Relaxed structures from a DFT study of Mg on In's site next to Zn on In's site in In2O3 (Ia-3)

They can include metastable forms and reference structures, such as a clean host or a free molecule. Learned potentials proposed many of the starting structures, and made any amorphous part.

A periodic cell (In62MgO96Zn, charge -2), relaxed in r2SCAN:
160
Lattice="-10.1569 0 10.1569 -10.1569 0 -10.1569 0 -10.1569 -10.1569" pbc="T T T"
In -10.541 -10.115 -17.784
O -8.954 -9.047 -16.812
O -11.752 -8.958 -16.368
In -10.201 -7.633 -15.615
In -7.627 -9.81 -15.239
O -13.671 -8.961 -14.104
O -9.047 -8.583 -14.047
O -11.272 -6.659 -14.029
O -6.276 -9.045 -13.666
In -4.724 -10.149 -12.687
In -12.703 -7.614 -12.698
In -7.614 -7.616 -12.695
In -10.509 -5.083 -12.705
O -11.355 -9.035 -11.727
O -8.963 -6.193 -11.727
O -3.971 -8.582 -11.357
O -11.272 -3.506 -11.351
O -8.591 -8.959 -11.277
O -14.121 -8.577 -11.347
O -6.19 -6.656 -11.345
O -11.73 -6.272 -11.268
In -10.158 -7.615 -10.506
In -12.698 -9.809 -10.158
In -7.606 -5.431 -10.151
In -12.695 -4.728 -10.156
In -2.553 -9.774 -10.113
In -15.239 -7.616 -9.808
In -5.008 -7.572 -9.773
In -10.162 -2.528 -9.802
O -16.806 -8.957 -9.038
O -6.648 -8.952 -9.048
O -11.274 -8.577 -8.961
O -9.048 -6.649 -8.961
O -13.663 -6.272 -9.04
O -3.467 -6.266 -9.035
O -8.592 -3.882 -9.041
O -14.119 -3.507 -8.96
O -11.74 -1.205 -9.042
O -1.136 -8.566 -8.947
O -14.041 -9.036 -8.582
O -3.87 -9.022 -8.56
O -16.426 -6.195 -8.583
O -6.288 -6.185 -8.575
O -11.355 -3.967 -8.583
O -8.972 -1.111 -8.578
In -5.398 -10.136 -7.63
In -17.782 -7.613 -7.612
In -12.695 -7.617 -7.618
In -7.611 -7.62 -7.625
Mg -2.541 -7.591 -7.64
In -14.89 -5.076 -7.615
In -9.807 -5.079 -7.617
In -4.665 -5.107 -7.647
In -12.694 -2.536 -7.61
In -7.61 -2.545 -7.62
O -8.967 -9.04 -6.651
O -11.353 -6.194 -6.654
O -1.205 -6.224 -6.664
O -6.261 -3.975 -6.655
O -16.43 -3.961 -6.648
O -14.042 -1.129 -6.643
O -16.347 -8.587 -6.275
O -6.209 -8.592 -6.272
O -14.119 -6.653 -6.278
O -3.944 -6.671 -6.284
O -9.037 -3.511 -6.274
O -11.268 -1.581 -6.278
O -11.73 -8.96 -6.197
O -18.743 -6.278 -6.192
O -8.587 -6.279 -6.195
O -13.666 -3.89 -6.196
O -3.491 -3.876 -6.18
O -6.648 -1.2 -6.191
In -10.158 -7.617 -5.42
In -5.066 -2.558 -5.437
In -15.235 -2.534 -5.418
In -7.615 -9.813 -5.078
In -2.53 -5.461 -5.123
In -12.692 -5.427 -5.073
In -17.779 -4.739 -5.08
In -7.61 -4.733 -5.083
In -12.685 -0.327 -5.085
In -5.061 -7.607 -4.761
In -15.232 -7.621 -4.728
In -10.167 -2.547 -4.727
O -13.658 -8.958 -3.96
O -16.8 -6.272 -3.955
O -6.651 -6.277 -3.961
O -11.733 -3.883 -3.973
O -1.576 -3.894 -3.964
O -8.587 -1.2 -3.964
O -9.042 -8.59 -3.882
O -11.272 -6.648 -3.885
O -16.358 -3.509 -3.885
O -6.192 -3.505 -3.88
O -14.111 -1.57 -3.881
O -3.966 -1.572 -3.881
O -6.274 -9.034 -3.508
O -14.042 -6.198 -3.519
O -3.879 -6.189 -3.499
O -19.12 -3.962 -3.505
O -8.964 -3.971 -3.506
O -11.357 -1.119 -3.502
In -9.821 -10.151 -2.53
In -12.696 -7.593 -2.509
In -7.624 -7.617 -2.533
In -15.561 -5.074 -2.517
In -10.532 -5.065 -2.493
In -5.422 -5.08 -2.542
In -12.702 -2.567 -2.504
In -17.773 -2.54 -2.535
In -7.626 -2.544 -2.536
In -2.539 -2.538 -2.541
In -14.892 -0.006 -2.54
In -9.816 -0.003 -2.543
O -11.366 -9.048 -1.572
O -8.959 -6.194 -1.566
O -14.043 -3.964 -1.561
O -3.881 -3.959 -1.567
O -16.432 -1.122 -1.566
O -6.274 -1.115 -1.574
O -6.194 -6.647 -1.193
O -11.268 -3.497 -1.212
O -19.204 -1.571 -1.196
O -9.035 -1.565 -1.19
O -8.595 -8.956 -1.109
O -11.742 -6.254 -1.108
O -16.823 -3.881 -1.112
O -6.644 -3.883 -1.116
O -13.671 -1.179 -1.114
O -3.5 -1.19 -1.109
In -10.204 -7.595 -0.32
In -15.204 -2.573 -0.331
In -5.075 -2.529 -0.346
In -7.626 -5.424 0.003
Zn -12.713 -4.812 0.033
In -17.78 -0.345 0.002
In -7.619 -0.341 0.006
In -10.188 -2.573 0.335
O -8.578 -3.885 1.12
O -11.727 -1.177 1.115
O -9.03 -6.649 1.199
O -14.129 -3.499 1.214
O -16.361 -1.565 1.19
O -6.192 -1.57 1.197
O -11.354 -3.957 1.554
O -8.965 -1.123 1.568
In -9.86 -5.089 2.533
In -12.696 -2.57 2.502
In -7.624 -2.541 2.537
In -15.582 -0.007 2.539
In -10.505 -0.009 2.536
O -14.036 -1.116 3.503
O -9.04 -3.509 3.885
O -11.279 -1.572 3.879
O -6.647 -1.193 3.955
In -12.702 -0.35 5.072
In -10.164 -2.546 5.419
O -8.59 -1.195 6.198
O -11.354 -1.12 6.645
